hexagonal Y₂O₃(112̄0) surface (P3̄m1), 7.3-Å-thick slab / PBE / electron affinity χ 1.60 eV; vs experiment: Y2O3 (Ia-3): electron affinity = 1.84 eV
Bi₂Sb₂Se₃Te₃ (C2/m), two-dimensional (2D) nanosheet, layer number N = 1 / PBE+D3(BJ) / electron affinity χ 4.53 eV
3R-WS₂, two-dimensional (2D) nanosheet, layer number N = 1 / optB88-vdW / electron affinity χ 4.01 eV
reidite (ZrSiO4) (I41/a), (001) surface, 10.6 Å film / RPBE / electron affinity χ 3.47 eV
InGa₅As₆(101̄0) surface (P31m), 18.2-Å-thick slab / HSE06@PBE / electron affinity χ 3.78 eV
PbSn3O4 (Amm2), sheet, 2 layers / optB86b-vdW (remark: doubtful) / electron affinity χ 4.00 eV
Sc₂Sb₂S₃Te₃ (Cm), two-dimensional (2D) nanosheet, layer number N = 1 / PBE+D3(BJ) / electron affinity χ 4.21 eV
orthorhombic CaF₂(010) surface, 5.5-Å-thick slab / HSE06@PBE / electron affinity χ 1.45 eV
Pb₅S₄Se(010) surface (Immm), 5.9-Å-thick slab / LDA / electron affinity χ 3.25 eV
ZB GaAs(110) surface, 10.2-Å-thick slab / HSE06@PBE / electron affinity χ 3.88 eV; vs experiment: electron affinity = 4.07 eV (single crystal, (110) face, photoelectric threshold minus gap)
NaCl-type KH(110) surface, 15.9-Å-thick slab / rev-vdW-DF2 / electron affinity χ 1.35 eV
BeGeAs₂(112̄0) surface (R3m), 3.9-Å-thick slab / PBE / electron affinity χ 4.39 eV
wurtzite InSb(101̄0) surface (P6₃mc), 8.1-Å-thick slab / LAK / electron affinity χ 3.74 eV; vs experiment: InSb (F-43m): electron affinity = 4.59 eV (300 K)
Sb₂Te₃ (R3̄m), two-dimensional (2D) nanosheet, thickness of 2 layers / PBEsol+D3(BJ) / electron affinity χ 4.36 eV
zinc blende GaP(110) surface, 5.8-Å-thick slab / rSCAN / electron affinity χ 5.09 eV; vs experiment: electron affinity = 3.45 eV (single crystal, (110) face, cleaved surface, approximate preliminary value, photoemission)
thortveitite-type Mg₂As₂O₇(110) surface, 5.2-Å-thick slab / PBE / electron affinity χ 4.36 eV
SnSSe (P3m1), two-dimensional (2D) nanosheet, thickness of 2 layers / BLYP+D3 / electron affinity χ 5.38 eV
Sn2SSe3 (Pm), sheet, 2 layers / HSE06@PBE (remark: doubtful) / electron affinity χ 5.24 eV
Ge₃Si(101̄0) surface (P6₃mc), 13.9 Å thick hydrogen-passivated film / LDA / electron affinity χ 3.95 eV
WTe₂, two-dimensional (2D) nanosheet / RPBE / electron affinity χ 3.33 eV
K₂ClBr(112̄0) surface (R3̄m), 9.2-Å-thick slab / PBE+D4 / electron affinity χ 1.67 eV
BiBr3 (P-31m), sheet, 1 layer / HSE03 / electron affinity χ 4.14 eV
ScSbTe₃ (P2/m), two-dimensional (2D) nanosheet, thickness of 2 layers / PBE+D3(BJ) / electron affinity χ 4.82 eV
InAlO₃(112̄0) surface (R3c), 5.2-Å-thick slab / PBE / electron affinity χ 4.84 eV
beta-Ge₃N₄(0001) surface (P6₃/m), 7.7-Å-thick slab / PBE0@PBE / electron affinity χ 4.50 eV
Si₂GeSn(100) surface (Pmma), 4.0 Å thick hydrogen-passivated film / PBE / electron affinity χ 3.46 eV
zinc blende CdSe(110) surface (F4̄3m), 12.9-Å-thick slab / PBEsol / electron affinity χ 4.56 eV; vs experiment: CdSe (hexagonal, P63mc): electron affinity = 4.95 eV
polar orthorhombic ZrO₂(100) surface, 7.9-Å-thick slab / PW91 / electron affinity χ 3.71 eV; vs experiment: ZrO2 (phase not stated): electron affinity = 2.4 eV
H₄NBr(110) surface (P4̄3m), 11.2-Å-thick slab / PBEsol / electron affinity χ 1.81 eV
Al₂InGa₃Sb₆(010) surface (Cm), 13.1-Å-thick slab / PBEsol / electron affinity χ 4.08 eV
LiOH, neutral V_O defect in a sheet, 24-atom simulation cell / PBE (remark: doubtful) / electron affinity χ 1.59 eV
SiO₂(110) surface (C222₁), 13.2-Å-thick slab / PBEsol / electron affinity χ 4.54 eV; vs experiment: SiO2 (phase not stated): electron affinity = 0.9 eV